Calculated properties

| Crystal | Symmetry | Method | Number of electrons per f.u. not assigned to any atom |
|---|---|---|---|
| tetragonal Ti8Nb | I4/mmm | DFT (r2SCAN) | 0.52 |
| GdScGe | I4/mmm | DFT (r2SCAN) | 0.07 |
| tetragonal Ca2GaAl7 | P4mm | DFT (r2SCAN) | 0.62 |
| rhombohedral Sc16O15 | R-3m | DFT (r2SCAN) | 0.02 |